{"compound": "Si3H8* on Si-terminated tetragonal MoSi2(112) with I* preadsorbed at 5.6 nm⁻²", "system": "1.24 nm² cell", "method": "rev-vdW-DF2", "remark": "the surface itself rearranges; the search may have missed a lower arrangement of the layer", "longest Si-H bond length within the adsorbate [Å]": 1.50, "longest Si-Si bond length within the adsorbate [Å]": 2.36}
{"compound": "SiH4* on Ni/Si-terminated NiSi(111) precovered with 2.6 PF3/nm²", "system": "1.16 nm² cell", "method": "rev-vdW-DF2", "longest Si-H bond length within the adsorbate [Å]": 1.51}